Computed values

DFT (r2SCAN) gives cubic copper chromite (remark: doubtful) a density of states within about 0.4 eV of the Fermi energy of 0.470 states/eV per atom and a spin polarisation in the vicinity of the Fermi level of 99.79 %.